Calculated properties

| crystal | space group | functional | formation energy [eV/atom] |
|---|---|---|---|
| Mo2HfSiC4 | P3m1, No. 156 | TM | 0.1 |